Simulation summary

cubic IrMoNbTi (F-43m) | DFT (r2SCAN) | electronic density of states N(EF) with SO coupling: 0.25 per eV per atom